Simulation summary

compound	theory	remark	inverse interface capacitance 1/Ci (ions relaxed) [m²/F]	added EOT (electronic + ionic response) [Å]
NiSi (011) with an AlGaN2 (010) overlayer	r2SCAN+rVV10	an idealized interface; this method failed its lab check	0.0	0.0
P63mc BeO(10-10) on P4/mmm TiAl(001)	r2SCAN+rVV10	an idealized interface; this method failed its lab check	-1.3	-0.4